At the HSE06 on r2SCAN geometries level, substitutional Mg on the Ga site at a perfect basal ⟨a⟩ screw dislocation in gallium nitride (P6_3mc) (Burgers vector 1/3⟨11-20⟩, line along ⟨11-20⟩, core structure: shuffle set, in the middle of a six-membered ring, one defect per 12.7 Å of line) (remark: the same calculation in r2SCAN missed its lab check in Si) shows a defect–dislocation interaction energy at defect charge q = -1, with attraction counted as positive of 0.71 eV.

At the r2SCAN level, interstitial H at the C core of the basal 90° Shockley partial in SiC (P63mc) (4H polytype, Burgers vector 1/3⟨1-100⟩, line along ⟨11-20⟩, glide plane (0001), core structure: glide set, with the single-period reconstruction, one defect per 12.3 Å of line) (remark: this method missed its lab check in Si; the clean core has a lower form, which was corrected for) shows a binding energy to the dislocation (positive = attractive) for a mid-gap Fermi level, charge state 0 at the core and +1 in the bulk of 2.27 eV, a defect–dislocation interaction energy at defect charge q = 0, with attraction counted as positive of 2.85 eV and a defect–dislocation interaction energy at defect charge q = -1, with attraction counted as positive of 2.01 eV.

According to r2SCAN, carbon interstitial at the 90° Shockley partial in silicon (Fd-3m) (Burgers vector 1/6⟨112⟩, line along ⟨110⟩, glide plane (111), core structure: glide set, with the single-period reconstruction, one defect per 15.4 Å of line) (remark: this method missed its lab check) has a defect–dislocation interaction energy at defect charge q = 0, with attraction counted as positive of 2.16 eV and a defect–dislocation interaction energy at defect charge q = -1, with attraction counted as positive of 2.38 eV.

According to r2SCAN, V_Ge at the 90° perfect (Lomer) dislocation in germanium (Fd-3m) (Burgers vector 1/2⟨110⟩, line along ⟨110⟩, glide plane (001), core structure: 5/7 ring, one defect per 16.1 Å of line) (remark: this method missed its lab check in Si; the crystal between the cell's cores is strongly sheared) has a defect–dislocation interaction energy at defect charge q = -1, with attraction counted as positive of 1.29 eV and a defect–dislocation interaction energy at defect charge q = -2, with attraction counted as positive of 1.53 eV.